Simulation summary

Calculations on ZnBeP2Se6 (R3) with r²SCAN+rVV10 yield a formation energy with respect to competing phases of 56 meV atom⁻¹.

Calculations on LiIrZnAl (F-43m) with r²SCAN yield an electrical resistivity of a square nanowire 8 nm wide at 300 K (r2SCAN) of 19.2 uOhm cm.

Calculations on CsPSe3 (Pbcm) with r²SCAN+rVV10 yield a net magnetic moment μ of 0.00 μB/atom.

Calculations on CsSbO2 (C2/c) with r²SCAN yield a net magnetic moment μ of 0.00 μB/atom.

Calculations on NaSnSb (P63mc) with HSE yield a calculated bandgap of 0.13 eV.

Calculations on Ba2Zn3Se (R-3m) with r²SCAN+rVV10 yield a density ρ of 4.99 g/cm³, a formation energy with respect to competing phases of 122 meV atom⁻¹, a crystal binding energy relative to isolated atoms of 2.87 eV atom⁻¹ and a density of states at the Fermi energy of 0.26 per eV per atom.

With PBEsol, for the best-conducting or the mean polarisation, we obtain for CaPd3P (Pm-3m) (wavelength: 800, thickness: 10) (remark: above a zero of ε1 at 1.53 eV that is too damped to count) an energy of the lowest-lying plasmon mode for the most conducting or the mean polarization of 11.32 eV.

With r²SCAN, we obtain for LiBO2 (P21/c) a net magnetic moment μ of 0.00 μB/atom.

With DFT-LDA, we obtain for Cs2CrCl6 (Fm-3m) an absorption length at 30.4 nm (TDDFT) of 151.2 nm, an absorption length at 58.4 nm (TDDFT) of 9.3 nm, a TD-DFT reflectivity R at λ = 30.4 nm of 0.39 %, a TD-DFT reflectivity R at λ = 58.4 nm of 12.9 % and a 1/e absorption depth at 30.4 nm normalised to that at 58.4 nm of 16.2.

Calculations on YGaSe3 (Cmc21) with derived from a calculation of effective masses (r²SCAN on HSE06+D3's structure, without spin-orbit coupling) yield an average in-plane hole effective mass (r2SCAN) of 1.27 mₑ.

Measurements on InSb (F-43m) find a formation enthalpy of -30.5 kJ/mol (zincblende, 300 K). With r²SCAN, we obtain for indium(III) antimonide a ΔH_f of -0.25 eV atom⁻¹.

With r²SCAN+rVV10, we obtain for magnesium indium sulfide (Fd-3m) a net magnetic moment μ of 0.00 μB/atom.

Calculations on Zr3Ni3Sb4 (I-43d) with r²SCAN yield a mean sound velocity (Debye average) of 3.21 km s⁻¹, a max. P-wave velocity V_P over all directions of 5.26 km s⁻¹, a lowest elastic wave velocity along any direction of 2.80 km s⁻¹, a polycrystalline acoustic impedance of 42.7 MRayl and a Cahill minimum thermal conductivity κ_min at 300 K of 0.78 W/m·K.

With TASK, we obtain for SnS2O6F2 (P21/c) a TASK-calculated energy separation between the lowest direct gap and the fundamental gap of 0.16 eV.

Calculations on RbCaIrH6 (F-43m) with GGA-PBEsol yield an atomic volume of 12.5 Å3/atom.

With r²SCAN, we obtain for ScTa2O2N3 (Cmcm) a ΔH_f of -2.23 eV atom⁻¹.

Calculations on Sc2Ir2CdSb2 (P-4m2) with r²SCAN+rVV10 yield a net magnetic moment μ of 0.00 μB/atom.

Calculations on ScWTcOs (P4/nmm) with r²SCAN yield a ΔH_f of -0.31 eV atom⁻¹.

With GGA-PBEsol, we obtain for WGaAl4 (P6322) a resistivity of a square wire of width 8 nm at 300 K of 32.3 uOhm cm.

With r²SCAN, we obtain for SrIrSi3 (I4mm) a density ρ of 6.64 g/cm³, a formation energy with respect to competing phases of -33 meV atom⁻¹, a crystal binding energy relative to isolated atoms of 5.23 eV atom⁻¹ and a density of states at the Fermi energy of 0.34 per eV per atom.

Calculations on PdPtPo2 (P-3m1) with PBEsol with the coupling to phonons yield a Sommerfeld coefficient of 8.21 mJ/(mol K²).

Calculations on CoNiBe2 (Fm-3m) with GGA-PBEsol yield an atomic volume of 8.5 Å3/atom.

In the lab, B2O3 (P3121) shows a band gap of 9.0 eV (α, hexagonal). With r²SCAN, we obtain for α-boric oxide a calculated bandgap of 7.35 eV.

Calculations on strontium thiocyanate (C2/m) with r²SCAN yield a net magnetic moment μ of 0.00 μB/atom.